compound & space group & system & functional & remark & result \\
\hline
tetragonal CuCoLa2C & #123 & Co_i[0], 30-site supercell, all Δμ = 0 relative to the elemental phases & PET-OMat-S (machine-learned potential) & - & defect formation enthalpy ΔHf 0.82 eV \\
Sc2Se3 & - & Cd_Sc in a sheet, on 1 of 14 sublattice sites & HSE06 hybrid DFT & - & calculated maximum gap around the Fermi energy 2.207 eV; calculated energy gap between occupied and unoccupied states 0.000 eV \\
Ba2FeTaO6 & Fm-3m & neutral Ta vacancy, 40-atom cell, from the pure elements & DFT (PBEsol) & not the ground state & defect formation enthalpy ΔHf 9.39 eV \\
triclinic PoS & #1 & V_Po[0] (1-fold site), S-rich case, periodic cell with 24 atoms & HSE06 hybrid DFT & doubtful: it includes the strain energy of another functional's geometry & defect formation enthalpy ΔHf 1.80 eV \\
Zr6IrSn2 & P-62m & Pb substituting for Sn, 1 in 6 & r2SCAN+SOC & - & electronic density of states near the Fermi level (within about 0.4 eV) 0.931 states/eV per atom \\
(110) tetragonal CuAu2Ta surface & #123 & 6.2 Å thick & HSE06 hybrid DFT & doubtful: it includes the strain energy of another functional's geometry & specific surface energy 1.64 J m-2 \\
tetragonal Fe2Y3B2N3 & #139 & - & PBEsol+DMFT & - & largest lasting magnetic moment of any d shell in the paramagnetic regime 0.784 μB; largest instantaneous d-electron local moment 1.869 μB; quasi-particle mass in units of the bare band mass 2.295 \\
Ti4Nb4Mo7Pb & Immm & close pair & r2SCAN meta-GGA & doubtful & pair interaction energy (negative = attractive) -0.017 eV \\